Cu substituting for Hf in monoclinic HfO2 (in its lowest form at each charge) was studied in DFT-HSE06 (remark: not checked against measurements), where its defect relaxation volume in charge state -2 at E_F = E_VBM equals 2.9 Å3 and its relaxation volume in charge state -2 with the Fermi level at the conduction band minimum equals 2.8 Å3.

Within DFT-HSE06, a H–H defect pair (H_i–H_i) in β-Si3N4 (in its lowest form at each charge) (remark: not checked against measurements) is found to have a defect relaxation volume for q = 0 of 1.1 Å3, a strain derivative of the formation energy in charge state 0 under tensile biaxial strain in the (001) plane of -59 meV/% and a strain derivative of the defect formation energy under uniaxial tension along [100], charge state 0 of -17 meV/%.

Within DFT-r2SCAN, Al on the Ni site in Ni5Al3 (space group No. 65) (the 4e Ni site, with the a axis shorter than b) is found to have a defect relaxation volume (192-site supercell) of 6.1 Å3, a separation between the defect atom and its nearest Ni neighbour of 2.43 Å and a Q_Bader(Al), defect atom of 1.64 e.

Within DFT-HSE06, a N–vacancy defect pair (N_O–V_In) in bixbyite In2O3 (in its lowest form at each charge) (remark: not checked against measurements) is found to have a defect relaxation volume in charge state +2 at E_F = E_VBM of 4.5 Å3, a relaxation volume in charge state +2 with the Fermi level at the conduction band minimum of 16.4 Å3, a min. slope of formation energy vs. (001) biaxial tensile strain across orientational variants of the defect, q = +2, E_F = VBM of -60 meV/%, a biaxial strain coefficient of the defect formation energy ((001) plane, tensile positive), highest value over all orientations, charge state +2, Fermi energy at the valence-band edge of -40 meV/%, a minimum ∂E_form/∂ε over orientations, uniaxial tension along [110] with lateral relaxation, charge state +2, Fermi level at E_v of -37 meV/% and a maximum strain derivative of the defect formation energy over orientations, uniaxial tension along [110], charge state +2, Fermi level at the VBM of 4 meV/%.

F substituting for O in rutile GeO2 (in its lowest form at each charge) was studied in DFT-HSE06 (remark: not checked against measurements), where its defect relaxation volume in charge state +1 at E_F = E_VBM equals 1.9 Å3, its relaxation volume in charge state +1 with the Fermi level at the conduction band minimum equals 10.3 Å3, its slope of defect formation energy vs. (001) biaxial tensile strain, charge state +1, Fermi level at VBM equals -39 meV/% and its strain derivative of the defect formation energy under uniaxial tension along [100], charge state +1, Fermi level at the VBM equals -11 meV/%.

B on Ge's site at the intrinsic stacking fault on (111) in Ge (space group Fd-3m) (charge 0, with its carrier, as in a heavily doped crystal) was studied in r2SCAN (VASP), where its relaxation volume far from the fault equals -22.3 Å3.

A C–vacancy defect pair (C_Si–V_Si) in diamond cubic Si (space group No. 227) (in the lowest form on its migration path) was studied in DFT-HSE06 (remark: a rival form or path lies close; the same calculation in r2SCAN missed its lab check), where its defect relaxation volume for q = 0 equals -29.6 Å3.

A vacancy on the Zr sublattice in ZrSiO4 (space group No. 141) (in its lowest form at each charge) was studied in DFT-HSE06 (remark: not checked against measurements), where its defect relaxation volume in charge state -2 at E_F = E_VBM equals 8.3 Å3, its relaxation volume in charge state -2 with the Fermi level at the conduction band minimum equals -0.5 Å3, its slope of defect formation energy vs. (001) biaxial tensile strain, charge state -2, Fermi level at VBM equals -102 meV/%, its minimum ∂E_form/∂ε over orientations, uniaxial tension along [100] with lateral relaxation, charge state -2, Fermi level at E_v equals -110 meV/% and its maximum strain derivative of the defect formation energy over orientations, uniaxial tension along [100], charge state -2, Fermi level at the VBM equals 13 meV/%.

Within DD-r2SCAN, interstitial Ru in 4H-SiC (space group No. 186) (in its lowest form at each charge) (remark: not checked against measurements) is found to have a defect relaxation volume in charge state +1 at E_F = E_VBM of 13.2 Å3, a relaxation volume in charge state +1 with the Fermi level at the conduction band minimum of 13.7 Å3, a slope of defect formation energy vs. (001) biaxial tensile strain, charge state +1, Fermi level at VBM of -445 meV/%, a minimum ∂E_form/∂ε over orientations, uniaxial tension along [100] with lateral relaxation, charge state +1, Fermi level at E_v of -197 meV/% and a maximum strain derivative of the defect formation energy over orientations, uniaxial tension along [100], charge state +1, Fermi level at the VBM of -138 meV/%.

Within DFT-r2SCAN, off-center F_Ni in NiAl (space group No. 221) is found to have a defect relaxation volume (216-site supercell) of 4.0 Å3, a separation between the defect atom and its nearest Al neighbour of 1.92 Å, a distance of the F defect atom from the centre of its site of 0.75 Å and a Q_Bader(F), defect atom of -1.03 e.

Si on Hf's site in HfSiO4 (space group I41/amd) (in its lowest form at each charge) was studied in DFT-r2SCAN (remark: not checked against measurements), where its defect relaxation volume in charge state -2 at E_F = E_VBM equals 10.6 Å3, its relaxation volume in charge state -2 with the Fermi level at the conduction band minimum equals 2.6 Å3, its slope of defect formation energy vs. (001) biaxial tensile strain, charge state -2, Fermi level at VBM equals -184 meV/%, its minimum ∂E_form/∂ε over orientations, uniaxial tension along [100] with lateral relaxation, charge state -2, Fermi level at E_v equals -92 meV/% and its maximum strain derivative of the defect formation energy over orientations, uniaxial tension along [100], charge state -2, Fermi level at the VBM equals -82 meV/%.

N substituting for O in HfZrO4 (space group No. 7) (an ordered alloy, in its lowest form at each charge) was studied in DD-r2SCAN (remark: not checked against measurements), where its defect relaxation volume in charge state -1 at E_F = E_VBM equals 2.9 Å3, its relaxation volume in charge state -1 with the Fermi level at the conduction band minimum equals 0.7 Å3, its slope of defect formation energy vs. (001) biaxial tensile strain, charge state -1, Fermi level at VBM equals -33 meV/% and its strain derivative of the defect formation energy under uniaxial tension along [100], charge state -1, Fermi level at the VBM equals 18 meV/%.

Within DFT-r2SCAN, one H atom captured by the Os monovacancy in OsAl (space group No. 221) (H next to 1 Os and 4 Al) (remark: rough, from a coarse k-mesh) is found to have a V_rel of -0.7 Å3.

Vanadium substituting for Si in alpha-quartz SiO2 (space group No. 154) (in its lowest form at each charge) was studied in DFT-r2SCAN (remark: not checked against measurements), where its defect relaxation volume in charge state -1 at E_F = E_VBM equals 14.8 Å3 and its relaxation volume in charge state -1 with the Fermi level at the conduction band minimum equals -0.1 Å3.

Within DFT-r2SCAN, Zr on the Si site in ZrSi2 (space group No. 63) (site of multiplicity 4 and symmetry m2m, lowest such form found) is found to have a defect relaxation volume (96-site supercell) of 13.0 Å3 and a Bader charge on the Zr antisite of 0.91 e.

O hopping between interstitial positions in Ag (space group No. 225) (at the highest saddle for diffusion in three dimensions, O next to 4 Ag) was studied in DFT-r2SCAN (remark: rough, from a coarse k-mesh), where its V_rel equals 12.7 Å3.